InGa2Al3N6 (space group P3m1) was studied in DFT (PBEsol), where its volume equals 12 Å³ per atom.
Sr2NbSnO6 (space group P4/mmm) (at 12 GPa) was studied in DFT (PBEsol), where its volume equals 12 Å³ per atom.
Within PET-OMat-S (machine-learned potential), ordered Cd0.5Zn0.5S0.5Se0.5 (space group P3m1) (-1.5% biaxial strain parallel to (0001)) is found to have a volume of 24 Å³ per atom.
Zr2Rh4AlBi (space group R-3m) was studied in rVV10, where its volume equals 18 Å³ per atom.